| Compound | Space group | Method | Remark | Formation energy [eV per atom] |
|---|---|---|---|---|
| AgCuIn2Bi2 intermetallic | F222 | r²SCAN+SOC | doubtful: it includes the strain energy of another functional's geometry | 0.15 |